First-principles data

formula & symmetry & method & result \\
\hline
InVO2 & C2/m & r2SCAN+U & In 5s PDOS at E$_F$ (states/eV/In atom) 0.031; In 5p PDOS at E$_F$ (states/eV/In atom) 0.047; V 3d PDOS at E$_F$ (states/eV/V atom) 0.092; O 2p PDOS at E$_F$ (states/eV/O atom) 0.022 \\
InPt$_2$Ca$_5$ & I4/mcm, #140 & r2SCAN & absorption cross section per unit volume of a small sphere in water from 400 to 700 nm 31 μm²/μm³; absorption cross section per unit volume of a small sphere in water from 700 to 1350 nm 5.8 μm²/μm³ \\